DFT results

Compound, Symmetry, Case, Method, Calculated smallest direct gap [eV]
Pt2SnGeSe2, P21, -3% biaxial strain in the (001) plane, AM05, 0.965